Task: estimate the HSE result for Ta2Pt2In [I4/mmm, #139].
Answer: calculated band gap 0.00 eV

Task: estimate the LDA result for Zr2Rh2AsP [P-4m2, #115].
Answer: energy of mixing from ZrRhAs and ZrRhP in the F-43m structure 4.185 meV/atom